Simulation summary

monoclinic Cu₂HgGeTe₄ in C2 by DFT (r2SCAN) → D_calc 6.570 g/cm³, nearest-neighbor distance averaged over all atoms 2.606 Å [expt.: Cu2HgGeTe4 (stannite, I-42m): density 6.783 g/cm³ (300 K, X-ray)]
monoclinic Ir₄Zn₃In₃ in P2/m by DFT (r2SCAN) → D_calc 12.34 g/cm³, nearest-neighbor distance averaged over all atoms 2.611 Å, lattice constant a 5.319 Å, unit-cell edge length b 4.340 Å, lattice parameter c 7.635 Å, angle β between the conventional lattice vectors a and c 91.78 deg
monoclinic NiV₂S₆ in C2/m by r2SCAN+D3(BJ) → D_calc 3.923 g/cm³, nearest-neighbor distance averaged over all atoms 2.271 Å, lattice constant a 12.46 Å, unit-cell edge length b 3.230 Å, lattice parameter c 7.715 Å, angle β between the conventional lattice vectors a and c 105.7 deg
Ba2CaTaS6 in C2/m by DFT (r2SCAN) → D_calc 4.413 g/cm³, nearest-neighbor distance averaged over all atoms 2.606 Å, lattice constant a 12.34 Å, unit-cell edge length b 6.922 Å, lattice parameter c 7.401 Å, angle β between the conventional lattice vectors a and c 125.0 deg